First-principles data

We ran PET-MAD-S 1.6 (machine-learned potential) on a neutral native N interstitial (N_i) in B3N2As (#119) (30-atom cell, from the pure elements) and found that its formation energy is 1.9 eV.

We ran HSE06 on the (110) facet of PtSnGe (#216) (8.8 Å film) and found that its theoretical band gap is 0.0 eV.

We ran r2SCAN on a Cd dopant on a Pd site (CdPd) (site 4 of 4) in Bi2ZnPd9 (#123) (5.56% Cd) and found that its lattice constant a is 4.053 Å, its lattice constant c is 12.09 Å, its mean distance from the doped site to its 12 nearest neighbours is 2.891 Å and its change in volume per atom is 1.493 %.

We ran HSE06 on the (101) facet of Ga2HgPo4 (#121) (11.0 Å film) and found that its theoretical smallest direct gap is 1.093 eV.

We ran HSE06 on a sheet of Ni3GaTe2 (remark: doubtful) and found that its work function is 4.5 eV.

We ran HSE06 on a neutral vacancy on the O sublattice (VO) (site 3 of 3) in double perovskite IrLa2NaO6 (40-atom cell) and found that its theoretical widest gap near the Fermi level is 1.705 eV, its theoretical gap between filled and empty levels is 0.631 eV, its net spin moment of the cell is 6 μB and its largest spin moment on one atom is 1.048 μB.

When PdAu4SnAs2 (Immm) is calculated with HSE06 (remark: doubtful: the cell and its end members may not have kept one structure), the energy of mixing from Au5SnAs2 and Pd5SnAs2 in the Immm structure is -5.273 meV/atom.

When a neutral Ni-on-Al antisite in NiAl6 (R-3) (63-atom cell, Ni-rich) is calculated with r2SCAN, the formation energy is -1.1 eV.